First-principles data

At the r2SCAN+rVV10 level, trigonal IrRuNaO$_6$ (space group P312) shows a theoretical direct band gap of 0.45 eV. Experiment gives SbSI (phase not stated) a smallest direct gap of 2.03 eV (thermoabsorption). At the HSE06 level, tetragonal SbSI (space group I$\bar{4}$) shows a theoretical direct band gap of 2.22 eV. According to HSE06, rhombohedral K$_3$Sb$_2$Te$_3$ (space group R3) has a theoretical direct band gap of 2.20 eV. According to HSE06, orthorhombic MgCuAcSe$_3$ (space group Cmcm) has a theoretical direct band gap of 2.30 eV, a ρ of 6.66 g/cm^3 and a ΔE vs. competing phases of 6 meV atom⁻¹. According to PBE+U, rhombohedral MnHPO$_3$ (space group R$\bar{3}$) has a theoretical direct band gap of 4.77 eV. At the r2SCAN level, rhombohedral Mn$_2$Ba$_3$O$_8$ (space group R$\bar{3}$m) shows a theoretical direct band gap of 2.01 eV. At the HSEsol level, orthorhombic KRbS (space group Pnma) shows a theoretical direct band gap of 3.29 eV, a ρ of 2.76 g/cm^3 and a ΔE vs. competing phases of 0 meV atom⁻¹. According to HSE06, hexagonal CdCsSb (space group P$\bar{6}$m2) has a theoretical direct band gap of 0.78 eV.